Hf3O (space group R-3c)
functional: PBEsol
volume: 16.7 Å³ per atom

GeS2 (space group P42/nmc), In substituting for Ge, 1 in 18
functional: B3LYP
remark: doubtful
net spin moment of the cell: 1 μB

Re2SSeTe2 (space group P-1, no. 2)
functional: rVV10
energy of formation: -0.25 eV per atom

Zr2TiNbN4 (space group P-6m2, no. 187), (11-20) surface plane, thickness t = 6.1 Å
functional: PBEsol
work function: 3.79 eV

Hf3Rh2In3 (space group P31m, no. 157), tin dopant on an indium site (Sn(In)), 1 in every 18 substituted
functional: LDA
density of states within about 0.4 eV of the Fermi level: 0.465 states/eV per atom

Sc3Zn2Ga (space group P-3m1, no. 164), neutral zinc-on-gallium antisite (Zn(Ga)), 36 atoms per supercell
functional: r2SCAN+SOC
density of states within about 0.4 eV of the Fermi level: 0.652 states/eV per atom

Zr4Sn (space group Imma, no. 74)
functional: r²SCAN
energy of formation: -0.25 eV per atom

wolframite-type magnesium molybdate, palladium dopant on a molybdenum site (Pd(Mo)), 1 in every 4 substituted
functional: r2SCAN+rVV10
remark: doubtful: it includes the strain energy of another functional's geometry
substitution energy: 9.42 eV

Zr4NiZn3 (space group P4/mmm, no. 123)
functional: r²SCAN
energy of formation: -0.30 eV per atom

MgHg2ZnTe4 (space group R3m, no. 160)
functional: r2SCAN+D4
mean electron mass: 0.04 electron masses

Nb3MoN4 (space group Amm2), C substituting for N (next to 1 Mo and 5 Nb), 25% C
functional: AM05
density of states within about 0.4 eV of the Fermi level: 0.178 states/eV per atom

Pb2Sn2HgS5 (space group Cm, no. 8), (010) surface plane, thickness t = 8.3 Å
functional: HISS+SOC
electron affinity: 3.37 eV

Lu3Sb3TeO12 (space group P1)
functional: SOGGA11
hole mass (harmonic mean over directions): 2.703 m_e

TaRuAu (space group I4mm, no. 107), (110) surface plane, thickness t = 4.7 Å
functional: HSEsol
calculated band gap: 0.00 eV

K2IrBr6 (space group C2/m), (001) surface, 17.8 Å film
functional: HSE06
net moment: 0.11 μB per atom

Mg2CdZn2Se5 (space group P1), neutral Mg vacancy (site 2 of 2), 30-atom cell
functional: HSE06
remark: doubtful: the moment doesn't fit the electron count, so bands are partly filled on this k-mesh
calculated widest gap near the Fermi level: 1.995 eV
calculated gap between filled and empty levels: 0.000 eV
net spin moment of the cell: 1 μB
largest spin moment on one atom: 0.375 μB

In3GaSb4 (space group C2, no. 5), tin dopant on an antimony site (Sn(Sb)) (site 1 of 2), 1 in every 12 substituted
functional: HSE06
remark: doubtful: it includes the strain energy of another functional's geometry
substitution energy: 0.21 eV

VNbMo2O10 (space group P4mm, no. 99), neutral oxygen monovacancy (v(O)) (next to 1 Mo and 1 V), 28 atoms per supercell
functional: LDA
density of states within about 0.4 eV of the Fermi level: 0.259 states/eV per atom
spin polarisation near the Fermi level: 28.38 %
net spin moment of the cell: 3.423 μB
largest spin moment on one atom: 1.462 μB

Ge2PtSe2Te2 (space group C2/m)
functional: LDA
remark: doubtful: it relaxed to a cell whose proportions differ from the given one's by over 8%
volume: 23.7 Å³ per atom

Ba2Au3Si (space group Pmm2, no. 25), neutral gold monovacancy (V(Au)) (next to 2 Si), 24 atoms per supercell
functional: HSE06
density of states within about 0.4 eV of the Fermi level: 0.475 states/eV per atom

CrMnSb2O8 (space group Cmmm), (100) surface, 9.6 Å film
functional: PBEsol
remark: not the ground state; doubtful: this method may have relaxed the cell to another structure than the given one
surface energy: 0.93 J/m²

MgZrPdZn (space group F-43m), (110) surface, 18.3 Å film
functional: HISS
density of states within about 0.2 eV of the Fermi level: 0.383 states/eV per atom

Ti3Nb2CN4 (space group I4mm, no. 107), neutral titanium monovacancy (V(Ti)) (site 3 of 3), 50 atoms per supercell
functional: HSE06
density of states within about 0.4 eV of the Fermi level: 0.284 states/eV per atom

Tl3In2I5 (space group C2/m, no. 12), cadmium dopant on an indium site (Cd(In)), 1 in every 6 substituted
functional: PBEsol
net spin moment of the cell: 1 μB
largest spin moment on one atom: 0.388 μB

Sc2ZrO (space group P6_3/mmc, no. 194), (10-10) surface plane, thickness t = 8.2 Å
functional: LDA
work function: 3.11 eV

CeSn3S8 (space group Pm-3m, no. 221)
functional: SevenNet-0 (machine-learned potential)
shear modulus (Hill average): 8.88 GPa
Young's modulus (Hill average): 25.58 GPa
highest zone-centre vibration of the computed cell: 250.6 cm⁻¹
Poisson's ratio (Hill average): 0.441
longitudinal speed of sound in a polycrystal: 4.245 km/s
transverse speed of sound in a polycrystal: 1.380 km/s

BaLa2Ru6Sb6 (space group Fmmm, no. 69)
functional: PBEsol
remark: doubtful: it relaxed to a cell whose proportions differ from the given one's by over 8%
volume: 22.0 Å³ per atom

TaAg2Pt2 (space group Cm)
functional: r²SCAN
bulk modulus: 189 GPa

Hf3S4SeTe (space group Cm, no. 8), bismuth dopant on a selenium site (Bi(Se)), 1 in every 4 substituted
functional: r2SCAN+D3(BJ)
lattice constant a: 19.23 Å
lattice constant b: 3.687 Å
lattice constant c: 6.302 Å
mean distance from the doped site to its 3 nearest neighbours: 3.021 Å
change in volume per atom: 0.827 %

IrCo6Ni5 (space group Cmmm, no. 65), ruthenium dopant on a cobalt site (Ru(Co)) (next to 4 Co, 2 Ir and 6 Ni), 1 in every 18 substituted
functional: PBEsol
density of states within about 0.4 eV of the Fermi level: 1.271 states/eV per atom
spin polarisation near the Fermi level: -43.76 %
net spin moment of the cell: 39.15 μB
largest spin moment on one atom: 1.738 μB

Co2ZnSi (space group P4/mmm), (110) surface, 3.8 Å film
functional: r²SCAN
work function: 4.82 eV

Nb2AuC (space group R-3m, no. 166), neutral niobium monovacancy (V(Nb)), 28 atoms per supercell
functional: WC
density of states within about 0.4 eV of the Fermi level: 0.527 states/eV per atom